Q: What does r2SCAN give for the (010) surface of HfTiSi (Pnma) (3.6 Å film)?
A: The surface formation energy is 2.30 J m⁻².

Q: What does r2SCAN give for the (001) surface of Pd3Au8 (C2/m) (9.9 Å film)?
A: The surface formation energy is 1.47 J m⁻².

Task: estimate the WC result for the (11-20) surface of MgZn2P2 (P-3m1) (3.9 Å film) (remark: doubtful: it includes the strain energy of another functional's geometry).
Answer: surface formation energy 0.77 J m⁻²

Q: What does HSE06 give for a RuAsSe(001) slab (P21) (8.5 Å film) (remark: doubtful: it includes the strain energy of another functional's geometry)?
A: The surface formation energy is 1.10 J m⁻².

Q: What does r2SCAN give for the (100) surface of Sr2Zr2Sb2OF2 (I4/mmm) (4.3 Å film)?
A: The surface formation energy is 0.93 J m⁻².

Q: What does HSE06 give for a Ti2Pd2Sn(0001) slab (R-3m) (14.2 Å film) (remark: doubtful: it includes the strain energy of another functional's geometry)?
A: The surface formation energy is 1.94 J m⁻².

Task: estimate the EAM (force field) result for the (100) surface of TaWMo2 (Immm) (11.1 Å film).
Answer: surface formation energy 2.63 J m⁻²

Q: What does rev-vdW-DF2 give for a Pd6Ge2As(10-10) slab (P-62m) (5.9 Å film) (remark: doubtful: it includes the strain energy of another functional's geometry)?
A: The surface formation energy is 1.50 J m⁻².

Q: What does HSE06 give for a Ba2CrO3F(100) slab (P4/nmm) (5.9 Å film)?
A: The surface formation energy is 0.87 J m⁻².

Task: estimate the PBEsol result for the (110) surface of Hf2NiAg3 (P4mm) (7.2 Å film).
Answer: surface formation energy 1.59 J m⁻²

Q: What does PBEsol give for a Cs2SiH6(11-20) slab (P-3m1) (5.7 Å film)?
A: The surface formation energy is 0.32 J m⁻².

Task: estimate the WC result for a VO2(110) slab (Cmcm) (9.3 Å film) (remark: doubtful: it includes the strain energy of another functional's geometry).
Answer: surface formation energy 1.21 J m⁻²